DFT results

bare β-Si3N4(0001), Hf atom (in C11H22HfN3; bonded to 3 N and 5 C, and to N of the surface) of reacted HfCp(NMe2)3 (split into C11H22HfN3 (on N and Si) and H (on N)), coverage 0.67 per nm²
functional: PBEsol ΔSCF on r2SCAN+rVV10 geometries
remark: not checked against measurements; the surface is metastable, as it has a lower form; other products may be lower; less sure for a transition metal in a compound
core-level Hf 4f7/2 binding-energy shift (relative to Hf bonded to 3 N and 5 C in gaseous HfCp(NMe2)3): 1.67 eV

rutile TiO2 (P42/mnm), Pt on Ti's site, net spin 1 μB at charge -1 and 0 μB at charge -2
functional: r²SCAN
remark: the spin is unsure; depends on the cell's size; the host also self-traps holes; such values missed their lab check
emission width at 0 K (hole capture at charge -2): 0.38 eV

non-crystalline SiOₓ of composition x = 1.5 (Si44O66 cell), one HF molecule, at one cell's bottleneck, in a ring of 7 Si and 7 O atoms, centred 2.33 Å from the nearest atom of the undisturbed glass, closest contact H to O 1.53 Å
functional: r2SCAN+rVV10
remark: the glass is a bond-switching model
length of the hop over the barrier: 3.6 Å
largest net move of an atom of the glass in the hop over the barrier: 0.4 Å
barrier of that single hop from its shallower side (at coarser settings): 0.14 eV
barrier of that single hop from its deeper side (at coarser settings): 0.45 eV

non-crystalline In-Zn oxide of metal composition In:Zn = 5:1, O atom (bonded to 3 In at 2.05 to 2.15 Å), sample 6, generated by quenching, no defect introduced
functional: r²SCAN
remark: such values missed their lab check; a learned potential made the glass
quadrupole coupling C_Q of ¹⁷O: 4.27 MHz
field-gradient asymmetry η: 0.58

amorphous indium gallium zinc oxide with an atomic ratio of In:Ga:Zn = 3:1:2, O atom (bonded to 3 In and 1 Zn; 3.94 Å from the defect) at interstitial H (charge +1; as a hydroxyl; nearest metals Zn at 2.4 Å, In at 2.5 Å, Zn at 2.7 Å, In at 2.8 Å and Ga at 2.8 Å)
functional: LAK on r2SCAN geometries
remark: such values missed their lab check; a learned potential made the glass
quadrupole coupling C_Q of ¹⁷O: -2.58 MHz

zinc-blende cadmium telluride (F-43m), germanium incorporated on the cadmium sublattice (Ge(Cd)), most favourable atomic arrangement for each defect charge
functional: DD-r2SCAN
remark: not checked against measurements
isotropic principal value of the elastic dipole (positive if it expands the crystal) (charge 0): 1.8 eV

(0001) surface of GaN with an F : top-Ga ratio of 3 : 4, loaded with 5.7 HF/nm², removal of one surface atom as NH3(g), lateral cell area of 1.05 nm²
functional: HSE06//r2SCAN+rVV10
remark: not checked against measurements; a rebuilt layer, which a real surface needn't reach; an upper bound; the polar slab has an unscreened field
removal energy (at the easiest site found, with any ligands taken from the surface): 1.13 eV

(0001)-oriented ruthenium with 4.0 × 10¹⁴ chlorine atoms/cm² added to its bare surface, recoil ejection of RuCl from the surface, kick along the outward normal to the group fragment of 1 Ru and 1 Cl as a whole with ligands that it shared with its neighbours, which has 9 Ru-Ru and 2 Cl-Ru bonds to the surface and whose Ru lies 1.95 Å below the highest atom, 0.76 nm² cell at 0 K, one trajectory after a recoil of 9.425 eV
functional: r2SCAN molecular dynamics
magnetic moment within the fragment of 1 Ru and 1 Cl's atomic spheres (at 154.68 fs): 3.17 μB
magnetic moment within the fragment of 1 Ru and 1 Cl's atomic spheres (at 199.32 fs): 3.03 μB
magnetic moment within the fragment of 1 Ru and 1 Cl's atomic spheres (at 257.37 fs): 2.89 μB

amorphous indium gallium zinc oxide with an atomic ratio of In:Ga:Zn = 2:3:1, O atom (neighbours Zn at 1.90 Å (which has 4 O), Ga at 2.06 Å (5 O), In at 2.15 Å (6 O), In at 2.33 Å (6 O)), defect-free, quenched sample 6, rearranged to a lower-energy structure, broadened by 1 eV, energy axis aligned to the experimental ZnO peak
functional: r2SCAN with a full core hole
remark: not checked against measurements; a learned potential made the glass
peak cross-section of the O K-edge absorption (1st of 3 peaks): 1.21 Mb
peak cross-section of the O K-edge absorption (2nd of 3 peaks): 0.79 Mb
peak cross-section of the O K-edge absorption (3rd of 3 peaks): 0.37 Mb

hydroxylated monoclinic HfO2(-111), with 2.3 terminal OH and 2.3 bridging OH per nm², reaction O-H* + TiF4 → O-TiF3* + HF (first ligand exchange), periodic cell with a 1.31 nm² cross section
functional: transition-state theory on rev-vdW-DF2//r2SCAN+rVV10
remark: r2SCAN+rVV10 missed its lab check on barriers; the products lie above the transition state
log10 of the rate constant of crossing the barrier in s⁻¹ (from the adsorbed state, 100 °C): 2.1
log10 of the rate constant of crossing the barrier in s⁻¹ (from the adsorbed state, 200 °C): 4.4
log10 of the rate constant of crossing the barrier in s⁻¹ (from the adsorbed state, 300 °C): 5.9
log10 of the rate constant of crossing the barrier in s⁻¹ (from the adsorbed state, 400 °C): 6.9

zirconium silicate (I4_1/amd), aluminum incorporated on the silicon sublattice (Al(Si)), charge 0, spin 1/2, about Cs symmetry, nucleus: Zr with 8 O at 2.07 to 2.30 Å, 2.22 Å from the atom with the most spin
functional: r2SCAN on HSE06 geometries
remark: a lower, rearranged state exists; the isotropic part lacks core polarization; in a test radical the isotropic part was over 25% off the all-electron value
axial ⁹¹Zr hyperfine coupling b (A∥ = a + 2b): 0.53 MHz

reaction Al(N(CH3)2)I2* → AlI2* + N(CH3)2* on Al/Cu-terminated θ-CuAl2(101)
functional: rev-vdW-DF2
remark: this method missed its lab check
activation barrier from the adsorbed reactant: 0.63 eV
energy of the transition state relative to the gas-phase reactant: -1.68 eV